Simulation summary

α-cristobalite SiO2(101) with 4.9 single silanols per nm², band of the antisymmetric Si-O stretch of O bonded to two Si (one mode per cell) at the reacting site before the step O-SiMe3* + AlCl3 → O-AlCl2* + SiMe3Cl (earlier: SiMe3(NMe2) binds at O-H and loses NMe2 as HNMe2), 1.6 nm² cell / GGA-PBEsol (remark: not checked against measurements; rough, from few k-points) / I<sub>IR</sub> per cell (in-plane, x + y) 17 km/mol